{"compound": "potassium cadmium tin phosphide (K₂Cd₃SnP₄)", "space_group": "P1", "system": "neutral Cu interstitial defect, 30-atom supercell", "method": "r2SCAN+rVV10", "calculated HOMO-LUMO gap [eV]": 0.000}
{"compound": "Ba-Au-Sn compound BaAuSn", "space_group": "P-6m2", "system": "(11-20)-oriented surface, thickness t = 7.3 Å", "method": "GGA-PBEsol", "workfunction [eV]": 3.40}
{"compound": "Zr₂Se₃Te", "space_group": "Cc", "system": "2D sheet, 2-layer slab", "method": "DFT-LDA", "IP [eV]": 5.41}
{"compound": "barium iridium aluminum oxide (BaIrAlO₆)", "space_group": "P312", "system": "(11-20)-oriented surface, thickness t = 5.1 Å", "method": "r2SCAN+D3(BJ)", "surface energy γ [J/m²]": 0.73}
{"compound": "fergusonite yttrium vanadate", "system": "Nb dopant on an Y site, on 1 of 4 sublattice sites", "method": "HSE", "remark": "doubtful: it includes the strain energy of another functional's geometry", "substitutional energy [eV]": 3.60}
{"compound": "antifluorite magnesium methanide (111) surface", "system": "thickness t = 9.4 Å", "method": "LDA (VWN)", "remark": "doubtful: it includes the strain energy of another functional's geometry", "surface energy γ [J/m²]": 1.07}
{"compound": "In₇N₂P₂Sb₃", "space_group": "R3m", "system": "neutral In vacancy (site 5 of 7), 42-site supercell, all Δμ = 0 relative to the elemental phases", "method": "HSE", "remark": "doubtful: it includes the strain energy of another functional's geometry", "defect formation energy [eV]": 1.35}
{"compound": "Fe-Co-Pt-Ni compound FeCoPtNi", "space_group": "R3m", "system": "(11-20)-oriented surface, thickness t = 7.8 Å", "method": "HSE", "remark": "doubtful: the run may have ended in a false, metastable or unconverged electronic or spin state", "electronic density of states near the Fermi level (within about 0.2 eV) [states/eV per atom]": 0.261, "spin polarization near EF [%]": 18.69, "maximum site-projected spin moment [Bohr magnetons]": 3.326}